First-principles data

F<sub>6</sub>MnSn (space group P312, #149) by r2SCAN+U => effective mass of electrons in the (001) plane 0.62 m_e, electron mass parallel to the c-axis 0.58 m_e
La2Pt5Zn3 (space group Ibam) by r²SCAN => real permittivity ε′ at 633 nm 0.15, imaginary dielectric function ε<sub>2</sub>(633 nm) 21
Au<sub>3</sub>GaSr (space group P6<sub>3</sub>/mmc, #194) by r²SCAN => gold 5d occupation number per atom 9.7, centre of gravity of the occupied Au 5d states with respect to the Fermi energy -4.77 eV, gallium 4s occupation number per atom 1.3, centre of gravity of the occupied Ga 4s states with respect to the Fermi energy -6.82 eV, gallium 4p occupation number per atom 2.5, centre of gravity of the occupied Ga 4p states with respect to the Fermi energy -3.89 eV
Ge<sub>2</sub>O<sub>7</sub>ScTm (space group C2, #5) by r²SCAN => CBM effective mass 0.48 m_e
AcF<sub>6</sub>In (space group Fm-3m, #225) by r²SCAN => indium 5s occupation number per atom 0.4, barycentre of the filled part of the In 5s band referenced to the valence band edge E<sub>v</sub> -3.65 eV, indium 5p occupation number per atom 0.5, barycentre of the filled part of the In 5p band referenced to the valence band edge E<sub>v</sub> -2.09 eV, actinium 6d occupation number per atom 0.8, barycentre of the filled part of the Ac 6d band referenced to the valence band edge E<sub>v</sub> -1.35 eV
CdK<sub>4</sub>MgSn<sub>2</sub> (space group P-6m2, #187) by r²SCAN => volume-specific absorption cross-section σ<sub>abs</sub>/V of a small sphere in H₂O (400–700 nm) 15 μm²/μm³, volume-specific absorption cross-section σ<sub>abs</sub>/V of a small sphere in H₂O (700–1350 nm) 4.1 μm²/μm³
CuNb<sub>5</sub>Ru<sub>6</sub> (space group Immm, #71) by r²SCAN => average Bader volume per Nb atom 12.8 Å^3, average Bader volume per Ru atom 17.8 Å^3, average Bader volume per Cu atom 12.0 Å^3
Cr<sub>6</sub>P<sub>4</sub>U (space group Pmmn, #59) by r²SCAN => calculated energy gap including spin-orbit interaction 0.00 eV
GaLiPd<sub>3</sub> (space group Cmcm, #63) by r²SCAN => real permittivity ε′ at 633 nm -8.0, imaginary dielectric function ε<sub>2</sub>(633 nm) 13
MgPd<sub>14</sub>Pt (space group P4/mmm, #123) by r²SCAN => NN Mg–Pd separation 2.76 Å, NN Pd–Pd separation 2.76 Å, NN Pd–Pt separation 2.76 Å
V3FeRu4 (space group R-3m) by r²SCAN => interband imaginary permittivity ε″ at 3 eV 38, interband imaginary permittivity ε″ at 5 eV 11
Ir<sub>3</sub>PtSi<sub>4</sub>Zr<sub>2</sub> (space group P-4m2, #115) by r²SCAN => interband imaginary permittivity ε″ at 3 eV 14, interband imaginary permittivity ε″ at 5 eV 10
tetrahydroxydiborane (space group P2<sub>1</sub>/c, #14) by r2SCAN+rVV10 => effective electron mass at 3° to the a direction 1.1 m_e, m<sub>e</sub>*[010] 1.5 m_e, conduction-band effective mass at 3° from the normal to the (001) plane 2.5 m_e
NiMn2Se4 (space group Fd-3m) by r²SCAN => partial DOS of Ni 3d states at E<sub>F</sub> per eV and Ni atom 1.16, partial DOS of Mn 3d states at E<sub>F</sub> per eV and Mn atom 0.25, partial DOS of Se 4p states at E<sub>F</sub> per eV and Se atom 0.37
Np<sub>3</sub>Rb<sub>3</sub>S<sub>8</sub>U (space group R-3m, #166) by r2SCAN+rVV10 => EFG V<sub>zz</sub> (Rb) -5.37 ×10²¹ V/m², quadrupole asymmetry parameter for rubidium 0.39, absolute value of the nuclear quadrupole coupling constant of rubidium 17.3 MHz, highest NQR transition frequency for Rb 8.89 MHz
Zr5Sn (space group P-62m) by r²SCAN => DOS at the Fermi level 1.10 per eV per atom
AlBa<sub>3</sub> (space group Cmcm, #63) by r²SCAN => d ln M/d ln V 0.66, K 11.2 GPa
LaNpO<sub>6</sub>Sr (space group P-31c, #163) by r2SCAN shifted to the HSE06 gap => n<sub>o</sub>(589 nm) 2.17, refractive index for 589 nm light polarised parallel to the c-axis 2.07
Si<sub>2</sub>V<sub>3</sub> (space group P4/mbm, #127) by r²SCAN => partial DOS of V 3d states at E<sub>F</sub> per eV and V atom 0.91, partial DOS of Si 3p states at E<sub>F</sub> per eV and Si atom 0.046
Ga<sub>2</sub>Sr<sub>3</sub> (space group P4/mbm, #127) by r²SCAN => saturation magnetisation μ_0M_s 0.027 T, P(E<sub>F</sub>) 23 %
NiPt<sub>4</sub>Rh<sub>4</sub> (space group I4/mmm, #139) by r²SCAN => interband imaginary permittivity ε″ at 3 eV 13, interband imaginary permittivity ε″ at 5 eV 4.7
PaRbSSe<sub>2</sub> (space group P4/mmm, #123) by r2SCAN+rVV10 => formation energy relative to the convex hull 8 meV per atom, E<sub>coh</sub> per atom 4.89 eV per atom, ρ 5.36 g/cm^3, formation energy with SOC -1.668 eV per atom
Ca<sub>5</sub>InPd<sub>6</sub> (space group Immm, #71) by r²SCAN => avg. Bader charge (Ca) 1.33 e, avg. Bader charge (Pd) -1.18 e, avg. Bader charge (In) 0.42 e
BS<sub>5</sub>Ta<sub>4</sub> (space group C2/m, #12) by r²SCAN => calculated band gap E<sub>g</sub> 0.0 eV